Crystal & Case & Theory & Remark & Result \\
\hline
H_i near the interface of Al0.25Ga0.75N grown pseudomorphically on GaN(0001) & 2.5 Å into the Al0.25Ga0.75N from interface 1, the Ga face, (0001), of GaN against Al0.25Ga0.75N, bonded to 1 N at charge +1, bonded to 3 Ga at charge -1 & HISS & one site in one model; one charge is only metastable; the same calculation in HSE06 missed its lab check & (+1/0) charge transition level above the VBM of GaN 4.16 eV \\
amorphous oxide of In and Ga in the atomic ratio 3:1 & Ga atom (bonded to 4 O; 2.04 Å from the defect) at an O vacancy (charge +2; the missing O was bonded to 1 In and 2 Ga; nearest metals Ga at 2.0 Å, Ga at 2.1 Å, In at 2.2 Å, Ga at 3.2 Å and In at 3.2 Å) & HSE06 on r2SCAN geometries & such values missed their lab check; a learned potential made the glass & ⁷¹Ga quadrupole coupling constant (C_Q) 31.2 MHz \\
initially bare m-HfO2(-111) after adsorption of 6.9 HCl/nm² & reaction HCl(g) → HCl(surface, split or whole), cell area 1.31 nm² & RPBE//r2SCAN+rVV10 & not checked against measurements; a rebuilt layer, which a real surface needn't reach & integral reaction energy at this coverage, averaged from zero coverage -0.65 eV; mean energy of reaction for raising the coverage from 5.3 per nm² to this value 0.07 eV \\
the gas-phase dissociative ionization e⁻ + InH2(NMe3) → InH(NMe3) + H⁺ + 2 e⁻ & - & PBE0-D3(BJ)//ωB97X-D3(BJ) & not checked against measurements & 0 K thermochemical threshold energy 15.27 eV \\
Si0.5Ge0.5(100)-(2×1), with one Cl on each dimer atom, after adsorbing 0.8 O per nm² & 1.23 nm² cell & r2SCAN+rVV10 & a rebuilt layer, which a real surface needn't reach; one random arrangement of the alloy; this method missed its lab check on level shifts & highest occupied state of the slab's upper half relative to the vacuum level -6.33 eV; LUMO energy of the top half of the slab with respect to the vacuum level -4.88 eV \\
O in place of one N atom 4.3 Å below the TiN(100) surface & - & rev-vdW-DF2 & run without spin, though it may be magnetic & z(O) − z(top atoms of clean surface) -4.30 Å; off-center displacement of O 0.00 Å; O–Ti NN distance 2.17 Å; atoms-in-molecules (AIM) charge of oxygen -1.39 e; largest shift in a host atom's position 0.09 Å \\
β-Si3N4(0001) with 6.0 OH and 6.0 NH per nm², carrying the product of O-H* + Ru(tmm)(CO)3 → O-Ru(CO)3(tmm·H)* & reaction Ru(CO)3(tmm·H)* + H2 → RuH(CO)3(tmm·H)* + H* (with that H on an atom that held the fragment), supercell area of 1.50 nm² & r2SCAN+rVV10 & not checked against measurements; the slab has a lower form & activation barrier relative to the adsorbed state 0.94 eV; ΔE_TS (vs. separated reactants) 0.86 eV; E(adsorbed products) − E(separated reactants) 0.13 eV \\
elementary step CpAl(CH3CH(CH2)CH3)2* → CpAl(CH3CH(CH2)CH3)* + CH3CH(CH2)CH3* over IrAl(110) with mixed Al/Ir termination & - & optB88-vdW//rev-vdW-DF2 & this method puts whole depositions too far uphill & surface reaction energy ΔE, each adsorbate in its own cell -0.40 eV \\